A film with its surfaces parallel to the (111) planes of La₃Mg (~9 Å thick) was studied in DFT-PBEsol, where its unit-cell parameter a equals 7.110 Å, its ⟨d_NN⟩ equals 3.473 Å and its thickness between the outermost atoms equals 5.739 Å.
Within rev-vdW-DF2, As_Te (site 2 of 3) in WMoSeTe₃ (P3m1) (substitution level 1/12) is found to have a unit-cell parameter a of 3.467 Å, a c-axis lattice parameter of 13.67 Å, a ⟨d_NN⟩ (dopant site, 3-fold coordination) of 2.556 Å and a relative change in mean atomic volume of -1.510 %.
Within PBE+D3(BJ), NbW₂MoSe₈ (Imm2) is found to have a unit-cell parameter a of 3.317 Å, a b-axis lattice constant of 25.25 Å and a c-axis lattice parameter of 5.746 Å.
Al_Ge in Sc₂Ge₂Te₅ (P3̄m1) (substitution level 1/8) was studied in rev-vdW-DF2, where its unit-cell parameter a equals 4.155 Å, its c-axis lattice parameter equals 17.08 Å, its ⟨d_NN⟩ (dopant site, 6-fold coordination) equals 2.923 Å and its relative change in mean atomic volume equals -0.575 %.